Calculated properties

rhombohedral ZrTi6N7 in R-3m, rhombohedral was studied in DFT-PBEsol, where its unit cell dimension a equals 3.011 Å and its lattice constant c equals 51.67 Å.
Within HISS, the (010) facet of orthorhombic NiSn2 in Pnma, orthorhombic (thickness t = 6.0 Å) is found to have a calculated band-gap energy of 0.00 eV.
Within DFT-PBEsol, the point defect Al_Ge (next to 2 S and 4 Se) in a sheet of Sn2Ge2S3Se5 (1 out of 4) (remark: doubtful) is found to have an E_vac − E_F of 6.10 eV.
Within MS1, the (110) facet of monoclinic Ge2SnTe4 in C2/m, monoclinic (thickness t = 15.5 Å) is found to have a calculated band-gap energy of 0.00 eV.
Within TASK, the neutral point defect Au_i in orthorhombic Fr4AuCl3 in Cmmm, orthorhombic (32-atom simulation cell) is found to have a net spin magnetic moment per cell of 1 Bohr magnetons and a largest atomic spin magnetic moment of 0.156 Bohr magnetons.
Within DFT-PBEsol, a neutral H interstitial in Ca2Ir2GeSi in P4mm (24-atom cell, from the pure elements) is found to have an E_form of -0.48 eV.
Within vdW-DF-cx, a 2D sheet of monoclinic CaTlI3 in P2_1/m, monoclinic (layer count 3) is found to have a hole conductivity effective mass (directional harmonic mean) of 1.633 m_0.
The neutral point defect Mg_Pd in cubic MgZrPdCu in F-43m, cubic (32-atom cell, chemical potentials of the pure elements) was studied in DFT-PBEsol, where its E_form equals 1.84 eV.
Within DFT (LDA), orthorhombic YRu2CP in Cmcm, orthorhombic (remark: doubtful: it includes the strain energy of another functional's geometry) is found to have a heat of formation of -0.71 eV/atom.
The point defect Se_O (site 1 of 2) in rhombohedral CdTlN3O6 in R3, rhombohedral (4.17% Se-doped) was studied in DFT-HSE06, where its calculated maximum gap around the Fermi energy equals 2.823 eV and its calculated energy gap between occupied and unoccupied states equals 2.823 eV.
monoclinic PbGe3O8 in P2, monoclinic was studied in SCAN, where its electron effective mass m* equals 0.17 m_0.
Within HSE12+SOC, monoclinic MgRhZn in Pm, monoclinic is found to have a calculated band-gap energy of 0.00 eV.
Mg2Ti4CN in P-3m1 was studied in DFT-HSE06, where its D(E) averaged from about 0.2 eV below to about 0.2 eV above E_F equals 0.433 states/eV per atom.
Within DFT (LDA), the neutral point defect P_Ta (site 1 of 3) in monoclinic Ta3Nb3AsP5 in Cm, monoclinic (36-atom cell, chemical potentials of the pure elements) (remark: doubtful: it includes the strain energy of another functional's geometry) is found to have an E_form of 3.84 eV.
orthorhombic Ga6P2As3Sb in Pmm2, orthorhombic was studied in HISS, where its calculated maximum gap around the Fermi energy equals 1.427 eV and its calculated energy gap between occupied and unoccupied states equals 1.427 eV.
orthorhombic Co2NiAl3 in Cmmm, orthorhombic was studied in vdW-DF2, where its magnetic moment equals 0.16 μB per atom.
The (100) facet of orthorhombic RhPt2B in Pmmn, orthorhombic (thickness t = 4.2 Å) was studied in SG4, where its calculated band-gap energy equals 0.00 eV.
The neutral point defect V_Zn (site 2 of 8) in triclinic MgCdZn8Te10 in P1, triclinic (40-atom cell, chemical potentials of the pure elements) was studied in DFT-PBEsol, where its E_form equals 2.28 eV.
Within DFT-r2SCAN, the (010) facet of orthorhombic CeIrSb in Pnma, orthorhombic (thickness t = 6.8 Å) is found to have a surface energy per unit area of 1.15 J/m².
Within r2SCAN+rVV10, the point defect Br_I (site 2 of 4) in orthorhombic MoI3 (molybdenum triiodide) in Pmmn, orthorhombic (1 out of 24) is found to have a unit cell dimension a of 6.502 Å, a lattice constant b of 12.34 Å, a lattice constant c of 7.124 Å, an average distance from the dopant site to its 2 nearest neighbors of 2.639 Å and a change in cell volume per atom of -0.578 %.
A 2D sheet of monoclinic InSbS in C2/m, monoclinic (1 layer thick) was studied in r2SCAN+D3(BJ), where its IP equals 5.56 eV.
Within HSE06+D3, a 2D sheet of monoclinic Mo2SSe2Te in C2/m, monoclinic (1 layer thick) (remark: doubtful) is found to have an IP of 5.29 eV.
Within DFT (LDA), HgZn2Te3 in P3m1 (remark: doubtful: it includes the strain energy of another functional's geometry) is found to have a heat of formation of -0.15 eV/atom.
The (001) facet of monoclinic Rb2Te5 in C2/m, monoclinic (thickness t = 10.2 Å) was studied in GW (G0W0@r2SCAN), where its calculated band-gap energy equals 1.88 eV.